Simulation summary

When the elementary step (CH₃)₂NNH₂* → N(CH₃)₂* + NH₂* over Ru(0001) in the presence of 4.9 preadsorbed C₂H₅ species per nm² (slab cell with a surface area of 1.02 nm²) is calculated with rev-vdW-DF2 (remark: this method missed its lab check on clean surfaces' barriers; the layer has a lower arrangement that the search missed; the barrier may be too high, as the path starts above the reactants' lowest state; the search may have missed a lower arrangement of the layer; any barrier to entering the layer is left out), the energy of the transition state relative to the gas-phase reactant is -0.18 eV.
When interstitial H in amorphous In-W oxide (In:W = 14:1) (Fermi level at the conduction band minimum, against ½H2) is calculated with DFT-HSE06 (remark: a learned potential made the glass; the activation energy is too high, to judge by measurements on In-Ga-Zn oxides), the standard deviation over samples of the lowest formation energy plus long-range migration barrier (charge +1) is 0.10 eV.